Simulation summary

Task: estimate the HSE06 result for CaPo (P63/mmc).
Answer: total magnetic moment per atom 0.00 μB per atom

Task: estimate the r2SCAN result for the (110) surface of Hf2Co (Fd-3m) (no spin).
Answer: specific surface energy 2.04 J m⁻²